{"formula": "Zr₂IrCo", "sg": "R-3m, No. 166", "case": "neutral iridium monovacancy, 32-atom supercell, elemental reference states", "xc": "DFT (r2SCAN)", "E_f [eV]": 2.8}
{"formula": "Au₂Cu₂SnBi", "sg": "I4mm, No. 107", "case": "substitutional zinc impurity at the gold site (next to 1 Au, 4 Bi, 4 Cu and 1 Sn), sublattice concentration 1/10", "xc": "DFT (r2SCAN)", "DOS near E_F (about ±0.4 eV) [states/eV per atom]": 0.337}
{"formula": "copper(II) tetracyanoborate", "sg": "C2/m, No. 12", "xc": "rVV10", "magnetic moment per atom [μB/atom]": 0.1}
{"formula": "CrCo5", "sg": "Cm", "xc": "MACE-MPA-0 (machine-learned potential)", "G_VRH [GPa]": 96.67, "VRH-averaged elastic modulus E [GPa]": 251.3, "isotropic Poisson ratio (VRH)": 0.300, "longitudinal sound velocity v_l (polycrystalline) [km s⁻¹]": 6.163, "transverse elastic wave velocity in the polycrystal [km s⁻¹]": 3.295, "θ_D^el [K]": 496.1}
{"formula": "Ti₅Si", "sg": "R32, No. 155", "case": "neutral nitrogen interstitial defect, 24-site supercell, μ_Ti at the Ti-rich limit", "xc": "DFT (r2SCAN)", "E_f [eV]": -2.4}
{"formula": "CuB₂SnO₆", "sg": "P-1, No. 2", "xc": "hybrid DFT (HSE06)", "calculated energy gap between occupied and unoccupied states [eV]": 3.891, "largest local magnetic moment (spin contribution) [μB]": 0.790}
{"formula": "Hf₅Ru₄Ni", "sg": "P4/mmm, No. 123", "case": "(110) slab, film 4.5 angstroms in thickness", "xc": "MACE-MPA-0 (machine-learned potential)", "specific surface energy [J/m^2]": 1.9}
{"formula": "Sr3BiO6", "sg": "R-3", "case": "Sb substituting for Bi, 1 in 4", "xc": "DFT-PBEsol", "DOS near E_F (about ±0.4 eV) [states/eV per atom]": 1.004}